First-principles data

According to TM, the (10-10) surface of Hf6AlAs2 in P-62m (18.8 Å film) (remark: doubtful: it includes the strain energy of another functional's geometry) has an E_surf of 2.1 J m-2.
At the AM05 level, the (010) surface plane of monoclinic Ba3Ag2Sn2 in C2/m (12.4 Å thick) (remark: doubtful: it includes the strain energy of another functional's geometry) shows an E_surf of 0.7 J m-2.
At the hybrid DFT (HSE06) level, the (110) surface plane of orthorhombic RuSbP in Pmn21 (10.6 Å thick) (remark: doubtful: it includes the strain energy of another functional's geometry) shows an E_surf of 1.4 J m-2.
According to SG4, the (001) surface plane of orthorhombic CaSn2Bi2 in Cmcm (4.6 Å thick) (remark: doubtful: it includes the strain energy of another functional's geometry) has an E_surf of 0.5 J m-2.
At the MACE-MPA-0 (machine-learned potential) level, the (11-20) surface of Sc3C in R-3m (8.2 Å film) shows an E_surf of 1.4 J m-2.
At the DFT (PBEsol) level, the (10-10) surface of Ag2Cr2TiSe6 in P-31m (5.4 Å film) shows an E_surf of 0.6 J m-2.
According to hybrid DFT (HSE06), the (010) surface plane of monoclinic zirconium(IV) oxide in C2/m (10.4 Å thick) has an E_surf of 1.5 J m-2. Measurements on ZrO2 (amorphous) find a mean surface energy of 0.5 J/m² (surface in air, drop solution calorimetry).
At the DFT (PBEsol) level, the (11-20) surface plane of trigonal Pb2SnSSe2 in P-3m1 (6.3 Å thick) shows an E_surf of 0.6 J m-2.